First-principles data

fully passivated Si(100)-2×1 with one NH2 on each dimer atom along one side of the row and one H on each along the other, band of the wag of NH2 bonded to Si (2 modes per cell) at the reacting site after the step N-H* + HfCl4 → N-HfCl3* + HCl, lateral cell size 1.2 nm² by r2SCAN+rVV10 (remark: not checked against measurements; the product may have lower forms) -> infrared intensity per cell for polarization perpendicular to the surface 40 km/mol
bare Rh(111), band of the antisymmetric N-H stretch of NH2 bonded to N and Rh (one mode per cell) at the reacting site after the step N2H4 → NHNH2* + H* (N2H4 dissociates at a bond to H), 1.0 nm² cell by rev-vdW-DF2 (remark: not checked against measurements; the product may have lower forms) -> infrared intensity per cell for polarization perpendicular to the surface 0.0 km/mol
amorphous SiO2 slab bearing 4.1 OH per square nanometer of surface, band of the Hf-N stretch of N bonded to two C and Hf (one mode per cell) at the reacting site after the step (O)2Hf(NEtMe)2* + H2O → (O)2Hf(NEtMe)(OH)* + HNEtMe (earlier: Hf(NEtMe)4 binds at O-H and loses NEtMe as HNEtMe, then the grafted group loses NEtMe as HNEtMe to another O-H), lateral cell size 1.5 nm² by rev-vdW-DF2 (remark: not checked against measurements; one small patch, and a learned potential made the glass; the product may have lower forms; less sure, as it couples to atoms that were held) -> infrared intensity per cell for polarization perpendicular to the surface 0.6 km/mol
amorphous InGaZnO4 with 6.9 OH per nm², band of the symmetric C-H stretch of CH3 bonded to Al (one mode per cell) at the reacting site before the step O-AlMe(OiPr)* + H2O → O-Al(OH)(OiPr)* + CH4 (earlier: AlMe2(OiPr) monomer binds at O-H and loses Me as CH4), 1.2 nm² cell by r2SCAN+rVV10 (remark: not checked against measurements; one small patch, and a learned potential made the glass) -> infrared intensity per cell for polarization perpendicular to the surface 9.5 km/mol
OH-covered monoclinic HfO2(-111) (2.3 terminal OH nm⁻², 2.3 bridging OH nm⁻²), band of the O-H stretch of OH bonded to Mo (one mode per cell) at the reacting site after the step O-MoO2Cl* + H2O → O-MoO2(OH)* + HCl (earlier: MoO2Cl2 binds at O-H and loses Cl as HCl), lateral cell size 1.3 nm² by PBEsol (remark: not checked against measurements; the product may have lower forms) -> infrared intensity per cell for polarization perpendicular to the surface 120 km/mol
clean β-Si3N4(0001) surface, band of the rock of CH3 bonded to N (mixed with the antisymmetric deformation of CH3 bonded to N; the highest in wavenumber of 3 such; one mode per cell) at the reacting site after the step SiMe3(NMe2) → SiMe3* + NMe2*, lateral cell size 1.5 nm² by PBEsol (remark: not checked against measurements; the product may have lower forms) -> infrared intensity per cell for polarization perpendicular to the surface 19 km/mol
adsorbate-free Mo(110), band of the symmetric Mo-C stretch of CH bonded to two C and three Mo (mixed with the Mo-C stretch of C bonded to three C and Mo; one mode per cell) at the reacting site after the step Pt(MeCp)Me3 → Pt(MeCp)Me2* + Me*, lateral cell size 1.1 nm² by r2SCAN+rVV10 (remark: not checked against measurements; other bonds also changed, which the equation doesn't show; the product may have lower forms) -> infrared intensity per cell for polarization perpendicular to the surface 0.2 km/mol